Simulation summary

According to LAK, Sc2YN3 (space group P-3m1) (remark: doubtful: it includes the strain energy of another functional's geometry) has a formation energy per atom of -2.0 eV/atom.
At the PBEsol level, LaTiAl2O6 (space group P4/nbm) shows a formation energy per atom of -3.0 eV/atom.